| Formula | System | Method | Hirshfeld spin on the terminal H bound directly to the central Fe | Hirshfeld spin population on each CO ligand |
|---|---|---|---|---|
| gaseous FeCpH(CO)2⁺ | doublet, cation of: dicarbonyl(cyclopentadienyl)hydridoiron | ωB97X-D3(BJ) | -0.02 | 0.03 |